First-principles data

## Na3Se4 (space group C2, #5)
r²SCAN+rVV10 results
density ρ: 3.75 g/cm^3
E_hull (compound itself excluded from the hull): 42 meV per atom
cohesion energy: 2.85 eV per atom